crystal & symmetry & case & functional & result \\
\hline
VP$_{2}$O$_{7}$(110) slab & P$\bar{1}$, #2 & - & DFT (r2SCAN) & adsorption energy E$_{ads}$ of H$_{2}$O on a surface metal or metalloid cation -1.59 eV; adsorption energy E$_{ads}$ of NH$_{3}$ on a surface metal or metalloid cation -1.88 eV; adsorption energy difference (H$_{2}$O minus NH$_{3}$) at a metal or metalloid cation site 0.29 eV \\
BiAlSe$_{3}$ & Ama2, #40 & - & r2SCAN+rVV10 & enthalpy of formation -0.69 eV/atom \\
K$_{3}$TbBr$_{6}$ & P2$_{1}$/c, #14 & - & r2SCAN+rVV10 & enthalpy of formation -2.07 eV/atom \\
Sb$_{3}$AsS$_{4}$Br$_{3}$Cl & P1, #1 & - & DFT (r2SCAN) & enthalpy of formation -0.49 eV/atom \\
Ti$_{3}$C$_{2}$O$_{2}$(0001) slab & R$\bar{3}$m, #166 & slab: large & the study of adsorption in BEEF-vdW (on RPBE's structures) & standard deviation of the hydrogen adsorption energy over the BEEF-vdW ensemble 0.16 eV \\
VO$_{2}$F·H$_{2}$O & Pc, #7 & scheme: MBD-FI, parts: layers & HSE06+TS (on r2SCAN+rVV10's structures) & interlayer binding energy at the HSE06+TS level 48.9 meV Å⁻² \\
Ba$_{3}$Sr$_{4}$O$_{7}$ & Immm, #71 & - & hybrid DFT (HSE06) & theoretical lowest direct bandgap 3.86 eV \\
Fe$_{4}$Ge$_{2}$B & I4/mcm, #140 & - & DFT (r2SCAN) & Wulff-shape surface energy Σγ_hkl A$_{hkl}$/ΣA_hkl 1.25 J/m²; Wulff area fraction of the main facet family 59 %; flatness of the Wulff construction 1; elongation of the Wulff shape 1.44; equilibrium morphology sphericity 0.89; ΔE$_{f}$ (5 nm particle) 0.070 eV/atom \\
Bi2O2(SO3) & P1 & - & hybrid DFT (HSE06) & theoretical E$_{g}$ 3.17 eV \\
MnNb$_{35}$N$_{18}$ & Cm, #8 & - & DFT (PBEsol) & modulus of rigidity 134 GPa; E-modulus 345 GPa \\
Co$_{7}$Ge & Pmm2, #25 & - & DFT (r2SCAN) & maximum magnetic moment on an individual atom 1.95 Bohr magnetons; net magnetization 1.58 T; absolute DOS spin polarization at E$_{F}$ 55 %; energy of the lowest non-ferromagnetic order relative to the ferromagnetic state 111 meV per magnetic atom \\
KFe$_{10}$GaGe$_{2}$As$_{2}$ & Pm, #6 & - & DFT (r2SCAN) & enthalpy of formation -0.06 eV/atom \\